Simulation summary

According to rev-vdW-DF2//r2SCAN+rVV10, the etch step (*Si)(*SiH)2SiI + I(g) → (*SiH)2SiI2 + *Si• (I• breaking the Si-Si back bond) on Si(110) with one H bonded to every outermost Si atom (periodic surface cell, 1.25 nm² in area) (remark: not checked against measurements; without the halogen atom's spin-orbit coupling) has an adsorption energy of the reactant in the initial state, negative when bound of -0.61 eV and a reaction energy relative to the separated reactants of -0.40 eV.
At the rev-vdW-DF2//r2SCAN+rVV10 level, the etch step (*O)2SiF2 + HF(g) → (*O)SiF3 + *OH (HF breaking the Si-O back bond, with a neighbouring group of the surface as the proton's relay; once the site has reacted with 1 HF) on amorphous SiO2 with a free OH density of 1.4 nm⁻² (central Si with r(Si–F) = 1.58, 1.58 Å and r(Si–O) = 1.59, 1.60 Å before reaction, scissile bond 1.60 Å, A_cell = 1.45 nm²) (remark: not checked against measurements; one patch of a glass that a learned potential made; one site of one small amorphous model; the surface is metastable, as it has a lower form) shows an energy of adsorption before reaction (negative = favourable) of -0.43 eV and a product energy relative to the separated reactants at the best site found of -0.57 eV.
At the rev-vdW-DF2//r2SCAN+rVV10 level, the etch step (*Ge)Ge(OH)3 + HF(g) → *GeH + GeF(OH)3(g) (HF breaking the last Ge-Ge back bond; once the site has reacted with 2 H2O) on hydrogen-terminated germanium (111) with one Ge-H bond per top-layer atom (simulation box with 1.25 nm² in-plane area) (remark: not checked against measurements) shows an energy of adsorption before reaction (negative = favourable) of -0.52 eV.